Calculated properties

1. Mg3MnH7 (P63/mmc): r2SCAN (remark: has imaginary modes) high-frequency dielectric constant 4.63, refractive index n 2.15, refractive index anisotropy (Δn) 0.065, reflectance in the transparent region below the gap 0.133, electronic polarizability volume 12.4 Å³ per formula unit, highest polar longitudinal optical phonon frequency 1763 cm⁻¹
2. rhombohedral AlB2GaO6 (R-3, No. 148): r2SCAN u_rms of Ga along c at 298 K 0.057 Å, root-mean-square displacement of gallium perpendicular to the c axis at 298 K 0.055 Å, u_rms of Al along c at 298 K 0.058 Å, root-mean-square displacement of aluminum perpendicular to the c axis at 298 K 0.055 Å, u_rms of B along c at 298 K 0.067 Å, root-mean-square displacement of boron perpendicular to the c axis at 298 K 0.055 Å